DFT results

MnVO₄ (space group Cmmm), Ti(V), x_Ti = 12.5% | GGA-PBEsol | N(E) within ~0.4 eV of E_F: 0.402 states/eV per atom | electron spin polarization in an energy window around E_F: -17.28 % | total spin moment per cell: 25.51 μB | highest spin magnetic moment among all atomic sites: 2.287 μB
WMoAl₁₀ (space group P312), Cd(Al) (site 2 of 5), 1-in-30 replacement | PW91 | N(E) within ~0.4 eV of E_F: 0.223 states/eV per atom
B32 LiAl, Liᵢ×, cell size N_atoms = 32 | rSCAN | N(E) within ~0.4 eV of E_F: 0.191 states/eV per atom
CoTe₂ (space group Pnnm), Cd(Co), 1-in-8 replacement | GGA-PBEsol | N(E) within ~0.4 eV of E_F: 0.680 states/eV per atom
Laves phase KBi₂, V(K)×, cell size N_atoms = 24 | revPBE (remark: doubtful: the k-mesh, or the interpolation on it, may be too coarse) | N(E) within ~0.4 eV of E_F: 0.314 states/eV per atom
YHf₂Zr (space group P6̄m2) | GGA-PBEsol | N(E) within ~0.4 eV of E_F: 0.969 states/eV per atom
Cu (space group Fm-3m), neutral H interstitial, 27-atom cell | GGA-PBEsol | N(E) within ~0.4 eV of E_F: 0.298 states/eV per atom
Th4Al7Zn (space group P2/m), far pair | vdW-DF-cx | N(E) within ~0.4 eV of E_F: 0.848 states/eV per atom
Hf₂Ti₂CN₃ (space group R3̄m), V(C)×, cell size N_atoms = 32 | rSCAN | N(E) within ~0.4 eV of E_F: 0.305 states/eV per atom
C16 Al₂Cu, Ag(Cu), 1-in-8 replacement | AM05 | N(E) within ~0.4 eV of E_F: 0.344 states/eV per atom
SrCo2As2 (space group I4/mmm), neutral Co vacancy, 25-atom cell | GGA-PBEsol | N(E) within ~0.4 eV of E_F: 0.733 states/eV per atom | electron spin polarization in an energy window around E_F: 9.38 % | total spin moment per cell: 3.34 μB | highest spin magnetic moment among all atomic sites: 0.576 μB
Fe₇Co (space group Im3̄m), Mn(Co), 1-in-4 replacement | GGA-PBEsol | N(E) within ~0.4 eV of E_F: 0.915 states/eV per atom | electron spin polarization in an energy window around E_F: 24.04 % | total spin moment per cell: 68.08 μB | highest spin magnetic moment among all atomic sites: 2.308 μB
Ge₁₁C (space group P3m1), V(Ge)× (site 11 of 11), cell size N_atoms = 36 | GFN1-xTB (tight binding) | N(E) within ~0.4 eV of E_F: 0.260 states/eV per atom
SrPd2As2 (space group I4/mmm), neutral As-on-Pd antisite, 25-atom cell | GGA-PBEsol | N(E) within ~0.4 eV of E_F: 0.413 states/eV per atom
NiCoSi4 (space group R-3m), Au substituting for Ni, 1 in 4 | GGA-PBE | N(E) within ~0.4 eV of E_F: 0.206 states/eV per atom
Ta3B4 (space group Immm), C substituting for B (9-fold site), 1 in 20 | GGA-PBEsol | N(E) within ~0.4 eV of E_F: 0.281 states/eV per atom